We ran DFT-PBEsol on ScInO3 (P6_3/mmc, hexagonal) and found that its calculated Eg^dir is 2.346 eV. When ordered InSe0.25S0.75 (P3m1, trigonal) is calculated with GW (G₀W₀@PBE), the calculated Eg^dir is 1.351 eV.